Calculated properties

| Formula | Space group | System | Functional | Remark | Result |
|---|---|---|---|---|---|
| monoclinic Sr2AuSi | P21/m | - | r²SCAN | - | abs. cross section per particle volume (small sphere in water, 400–700 nm) 24 μm²/μm³; abs. cross section per particle volume (small sphere in water, 700–1350 nm) 5.5 μm²/μm³ |
| monoclinic CeMnSe3 | P21/m | - | r²SCAN | - | Ce magnetic moment 0.67 μ_B; Mn magnetic moment 4.18 μ_B |
| orthorhombic BaVSeS2 | Amm2 | - | r²SCAN | - | average spin moment per V atom including induced moments 1.02 μ_B |
| rhombohedral CsGeCl3 | R3m | - | r²SCAN+rVV10 | - | DOS-weighted average of E − E_VBM over occupied Cl 3p states -3.69 eV |
| monoclinic Hf5NbC5 | C2/m | - | r²SCAN | - | real permittivity ε′ at 633 nm 3.9; ε″(633 nm) 18 |
| YScMgCo | P4mm | - | r²SCAN | metallic, and in good metals electrons carry most of the heat | bulk/shear modulus ratio 1.54; longitudinal sound velocity vL 5.12 km/s; transverse speed of sound 3.02 km/s; vm 3.35 km/s; ΘD 357 K; minimum lattice thermal conductivity κ_min 0.80 W m⁻¹ K⁻¹ |
| hexagonal Zr6MnAu2 | P-62m | - | r²SCAN | - | DOS at EF 0.95 per eV per atom |
| monoclinic Y2Ag3SnSe6 | C2/m | Mössbauer hyperfine parameters of 119Sn | r²SCAN | - | Sn Mössbauer isomer shift with respect to CaSnO3 or SnO2 2.92 mm/s; tin quadrupole splitting Δ -0.08 mm/s; electric field gradient (EFG) Vzz at tin nuclei 0.94 ×10²¹ V/m²; asymmetry parameter of the electric field gradient at Sn 0.19 |